DFT results

Calculations on In_Sn (site 2 of 2) in Sn3Pb3Se2Te4 (space group No. 12) (with 11.1% indium) with HSE06 (remark: doubtful: the cells may differ in a second way, such as a distortion that only some of them made, so their differences needn't come from the stated change) yield a theoretical largest eigenvalue gap in the neighborhood of the Fermi level of 0.257 eV.
With PBEsol, we obtain for the Nb2CSb(11-20) surface (space group No. 166) (6.5 Å thick layer) a DOS near EF (about ±0.2 eV) of 0.889 states/eV per atom.
With SG4, we obtain for Cl_Se (site 2 of 4) in W3NbSe8 (space group No. 25) (1 out of 16) a DOS near EF (about ±0.4 eV) of 0.316 states/eV per atom.
With r2SCAN+SOC, we obtain for Sc5As4S (space group I4/m) a DOS near EF (about ±0.4 eV) of 0.237 states/eV per atom.
With HSE06, we obtain for the ordered Mg0.5Zn0.5Sc(110) surface (space group No. 99) (4.4 Å thick layer) (remark: doubtful: it includes the strain energy of another functional's geometry) a surface energy σ of 1.05 J/m2.
Calculations on the Fe2GdB2(101) surface (space group No. 139) (6.7 Å thick layer) with rev-vdW-DF2+U+SOC yield a magnetic moment per atom of 1.94 μB/atom.
Calculations on Ag6Sr2Ba (space group No. 191) with HSE06 yield a DOS near EF (about ±0.4 eV) of 0.351 states/eV per atom.
Calculations on a (11-20)-oriented slab of ordered YAs0.5Sb0.5 (~8 Å thick, indexed on the ordered crystal's axes, outermost Y replaced by La) with r²SCAN yield a DOS near EF (about ±0.2 eV) of 0.131 states/eV per atom.
Calculations on the PdTiSi(001) surface (space group No. 62) (3.7 Å thick layer) with r2SCAN+D3(BJ) yield a surface energy σ of 2.60 J/m2.
Calculations on the CuRu4Zr5(110) surface (space group No. 123) (4.6 Å thick layer) with r²SCAN yield a DOS near EF (about ±0.2 eV) of 0.738 states/eV per atom.
Calculations on the ordered Mg0.25Zn0.75S(010) surface (space group No. 8) (5.8 Å thick layer) with HSE06 yield a VBM depth below vacuum of 6.88 eV.
Calculations on the Ca2MgSbBi(100) surface (space group No. 36) (9.4 Å thick layer) with PBEsol yield an electron affinity of 3.46 eV.
Calculations on InKSe (space group No. 63) with r²SCAN yield an enthalpy of formation of -0.98 eV atom⁻¹.
With LDA, we obtain for N_As[0] in AlIn2N2As (space group No. 44) (30-atom supercell, elemental reference states) (remark: doubtful: it includes the strain energy of another functional's geometry) an energy of formation of -0.33 eV.
Calculations on Bi substituting for S (site 2 of 3) in Cd3HgS3Te (space group Pmm2) (1 in 12) with r²SCAN yield an a-axis length of 4.333 Å, a cell parameter along the b axis of 4.258 Å, a lattice parameter c of 12.32 Å, a mean dopant-site bond length (CN = 4) of 2.785 Å and a change in average atomic volume of 2.447 %.
Calculations on ZrAg3NaS4 (space group No. 215) with PBEsol yield a bulk modulus of 40 GPa.